First-principles data

## cubic RbKTe (#216)
DFT-PBE results
remark: doubtful
direction-averaged hole mass mh (harmonic mean): 2.540 m_0

## cubic ordered Sn0.75Si0.25C (#215)
WC results
direction-averaged hole mass mh (harmonic mean): 0.504 m_0

## tetragonal YScIn2N4 (#119)
DFT-PBEsol results
remark: doubtful
direction-averaged hole mass mh (harmonic mean): 0.785 m_0

## wurtzite ZnO, +3.6% (0001) biaxial strain, out-of-plane dimension fixed
DFT (r2SCAN) results
direction-averaged hole mass mh (harmonic mean): 0.524 m_0
measured: unstrained ZnO (P63mc): hole mass = 0.59 m_e (overall value)

## GaAlN2 (R3m)
DFT-PBE results
direction-averaged hole mass mh (harmonic mean): 0.507 m_0

## monoclinic ordered MgTe0.5Se0.5 (#8)
vdW-DF-C09 results
direction-averaged hole mass mh (harmonic mean): 0.565 m_0

## 2H-AlN, at p = 6 GPa
DFT-PBE results
direction-averaged hole mass mh (harmonic mean): 0.668 m_0

## cubic ZnSe, under biaxial strain of +0.75% in the (001) plane
DFT-PBEsol results
direction-averaged hole mass mh (harmonic mean): 0.212 m_0
arithmetic mean of the Voigt and Reuss shear moduli: 28.68 GPa
E_VRH: 74.89 GPa
E_strained − E_unstrained: 0.390 meV atom⁻¹
ν (Hill average): 0.305
measured: unstrained ZnSe (F-43m): shear modulus = 29.1 GPa, Young's modulus = 71 GPa (298 K, Irtran 4); unstrained ZnSe (zinc blende, F-43m): Poisson's ratio = 0.28; unstrained ZnSe (zincblende, F-43m): hole mass = 0.6 m_e (300 K)

## trigonal CdP2O6 (#162), in the CdAs2O6 lattice
DFT (r2SCAN) results
remark: doubtful
direction-averaged hole mass mh (harmonic mean): 1.199 m_0

## rock salt SrSe (#225)
DFT-PBE results
direction-averaged hole mass mh (harmonic mean): 0.421 m_0

## smithsonite (ZnCO3)
PBE+D3(BJ) results
direction-averaged hole mass mh (harmonic mean): 1.675 m_0

## fluorite CaF2, under biaxial strain of -2% in the (001) plane
r2SCAN+rVV10 results
direction-averaged hole mass mh (harmonic mean): 1.875 m_0

## antifluorite Li2Se (Fm-3m), +1% biaxial strain in the (001) plane
LDA+SOC results
direction-averaged hole mass mh (harmonic mean): 0.539 m_0

## zinc blende SiC, +2% [001] uniaxial strain
DFT-PBEsol results
remark: doubtful
direction-averaged hole mass mh (harmonic mean): 0.488 m_0
measured: unstrained SiC (3C, F-43m): hole mass = 0.45 m_e

## zinc blende Si0.5Ge0.5, at p = 2 GPa
optB86b-vdW results
direction-averaged hole mass mh (harmonic mean): 0.152 m_0

## BeTe (F-43m), +2% uniaxial strain along [111], other dimensions held
PW91 results
direction-averaged hole mass mh (harmonic mean): 0.289 m_0
E_strained − E_unstrained: 3.320 meV atom⁻¹
tension-positive uniaxial stress: 2.323 GPa